First-principles data

Q: What does r²SCAN+rVV10 give for a surface O atom (bonded to H and Zr, and to Si of the adsorbate; donating an H bond to Cl; 0.9 Å above the adsorbate-free surface's top heavy atom) beside intact adsorbed Si2Cl6 on (-111)-oriented monoclinic ZrO2 after surface hydroxylation (4.5 × 10¹⁴ OH/cm² in bridging sites) (adsorbed at a surface density of 0.75 × 10¹⁴ per cm²) (remark: partly dissociated, with a bond stretched by over 18%; a bond of the surface opens)?
A: The r(O-H) is 0.97 Å, the r(O-Zr) is 2.20 Å, the O–Si bond length to the adsorbate is 1.76 Å and the H···acceptor distance of the hydrogen bond donated to Cl is 2.25 Å.

Task: estimate the r²SCAN+rVV10 result for a surface O atom (bonded to H and 2 Al; donating an H bond to O; 2.5 Å below the adsorbate-free surface's top heavy atom) beside intact adsorbed octafluorocyclobutane on a-Al2O3 (7.2 OH/nm²) (adsorbed at a surface density of 0.90 × 10¹⁴ per cm²) (remark: one small patch, and a learned potential made the glass; the surface is metastable, as it has a lower form; a bond of the surface opens).
Answer: r(O-H) 1.03 Å, min. O-Al bond distance 1.78 Å, maximum O–Al bond length 1.80 Å and H···acceptor distance of the hydrogen bond donated to O 1.57 Å

Task: estimate the r²SCAN+rVV10 result for a surface O atom (bonded to H and Hf, and to Ga of the adsorbate; accepting an H bond from O; 0.3 Å below the adsorbate-free surface's top heavy atom) beside the adsorbed product of the step O-H* + GaMe3 → O-GaMe2* + CH4 on HfO2(-111) (monoclinic, hydroxylated, 2.3 terminal OH + 2.3 bridging OH + 2.3 H2O per nm²) (adsorbed at a surface density of 0.76 × 10¹⁴ per cm²) (remark: the product may have lower forms).
Answer: r(O-H) 0.96 Å, r(O-Hf) 2.17 Å, O–Ga bond length to the adsorbate 1.99 Å and H···A distance as acceptor A in O–H···A 2.18 Å

Q: What does r²SCAN+rVV10 give for an O atom (in BHO; bonded to H and B; accepting an H bond from O, donating an H bond to O) of the adsorbed product of the step O-H* + O-B(OH)2* → (O)2B(OH)* + H2O (earlier: BCl3 binds at O-H and loses Cl as HCl, then H2O replaces the grafted group's Cl with OH, releasing HCl (twice)) on amorphous SiO2 with 4.1 OH per nm² (coverage 0.69 per nm²) (remark: one small patch, and a learned potential made the glass; the surface is metastable, as it has a lower form; the product may have lower forms)?
A: The r(O-H) is 0.97 Å, the r(O-B) is 1.36 Å, the H···A distance as acceptor A in O–H···A is 2.13 Å, the H···acceptor distance of the hydrogen bond donated to O is 1.88 Å and the vertical distance above the highest heavy atom of the adsorbate-free surface is 0.4 Å.

Q: What does r²SCAN+rVV10 give for a surface O atom (bonded to H, and to Hf of the adsorbate; donating an H bond to Cl; level with the adsorbate-free surface's top heavy atom) beside reacted HfCl4 (split into Cl3HHfO (with OH from the slab, on O) and Cl (on Ge)) on (2×1)-reconstructed Ge(100) surface with one Ge–OH and one Ge–H per dimer, all Ge–OH on the same side of the row (adsorbed at a surface density of 0.78 × 10¹⁴ per cm²) (remark: other products may be lower)?
A: The r(O-H) is 0.97 Å, the O–Hf bond length to the adsorbate is 1.91 Å and the H···acceptor distance of the hydrogen bond donated to Cl is 2.26 Å.